{"compound": "Zn4B6O13", "space_group": "I-43m", "method": "r2SCAN, static, by perturbation theory", "static Kurtz–Perry effective NLO coefficient dKP [pm/V]": 0.74, "static SHG d_max (parallel polarizations) [pm/V]": 1.01}
{"compound": "LaRuGe", "space_group": "P4/nmm", "method": "phonons alone in PBEsol, at 300 K", "electronic mean free path ℓ at T = 300 K [nm]": 3.0}
{"compound": "Fe3AuN", "space_group": "Pm-3m", "method": "r²SCAN", "degree of spin polarization of the current [%]": 19, "minimum directional plasma frequency [eV]": 3.32, "largest principal value of the plasma frequency tensor [eV]": 3.32, "ρλ [10⁻¹⁶ Ω m²]": 17.0, "resistivity times electron mean free path along the axis where the product is smallest [10⁻¹⁶ Ω m²]": 17.0, "product of bulk resistivity and mean free path along the least favourable axis [10⁻¹⁶ Ω m²]": 17.0}
{"compound": "Sr2PI", "space_group": "R-3m", "method": "r2SCAN+rVV10", "magnetization M [μB per atom]": 0.0}
{"compound": "CaCdGe", "space_group": "P4/nmm", "method": "GGA-PBE", "volume [Å^3/atom]": 24}
{"compound": "PrRh2IrB2", "space_group": "Cmmm", "method": "r2SCAN+rVV10", "remark": "4f moments left out", "magnetization M [μB per atom]": 0.0}
{"compound": "Ba2ZrSe4", "space_group": "I4/mmm", "method": "r2SCAN+rVV10", "magnetization M [μB per atom]": 0.0}
{"compound": "LuZnSi", "space_group": "P-6m2", "method": "GGA-PBEsol", "volume [Å^3/atom]": 18}